Computed values

Crystal, Case, Theory, Remark, C_Q (e²qQ/h) of ¹¹⁵In [MHz], Asymmetry parameter η of the electric field gradient tensor
amorphous InGaZnO4 of low density (5.53 g/cm³), "In atom (bonded to 6 O; to 5 O without the defect; 2.60 Å from the defect) at interstitial H (charge +1; as a hydroxyl; nearest metals In at 2.6 Å, In at 2.7 Å, Zn at 2.8 Å, Zn at 3.0 Å and In at 3.1 Å)", r²SCAN, "such values missed their lab check, which had only other elements; a learned potential made the glass", -153, 0.59